Computed values

When a surface Pt atom (bonded to 9 Pt, and to N of the adsorbate; level with the adsorbate-free surface's top heavy atom; one of 3 alike) beside the adsorbed product of the step N2H4 → NHNH2* + H* (N2H4 dissociates at a bond to H) on bare Pt(111) slab (adsorbate coverage of 0.94 per nm²) is calculated with r²SCAN+rVV10 (remark: the program warned about the relaxation's electronic state; the product may have lower forms), the smallest bonded Pt–Pt distance is 2.64 Å, the length of the longest platinum–platinum bond is 3.06 Å and the Pt–N bond length to the adsorbate is 2.11 Å.